Calculated properties

Ga₃InTe₂Se₂ in #156, at 2 GPa
functional: PBE+D3(BJ)
unit-cell edge length a: 3.940 Å
unit-cell parameter c: 15.92 Å
theoretical density: 5.717 g/cc
average distance from each atom to its closest neighbor: 2.556 Å
shortest Ga nearest-neighbour distance: 2.430 Å
longest Ga bond length in the first coordination shell: 2.631 Å

In₃P₂Sb in #119
functional: DFT-LDA
bulk modulus K: 59 GPa

PbAs₂Sb₂O₉ in #139
functional: GGA-PBE
theoretical density: 5.735 g/cc
average distance from each atom to its closest neighbor: 2.023 Å
unit-cell edge length a: 4.105 Å
unit-cell parameter c: 25.58 Å
average distance from the Sb site to its 6 nearest neighbors: 2.055 Å

CdZnC₂O₆ in #148
functional: MS2
remark: doubtful: it includes the strain energy of another functional's geometry
formation energy from the elements: -1.36 eV per atom

SrCaTa2O6 in I-42m
functional: SevenNet-0 (machine-learned potential)
formation energy from the elements: -2.85 eV per atom

AlInO₃ in #167
functional: GGA-PBE
hole effective mass (harmonic mean over directions): 1.867 m0

SnPbSSe in #25
functional: SevenNet-l3i5 (machine-learned potential)
formation energy from the elements: -0.48 eV per atom

GeSiO4 in Cmmm, +0.8% uniaxial strain along [100]
functional: revPBE+D3(BJ)
CBM effective mass: 0.35 m0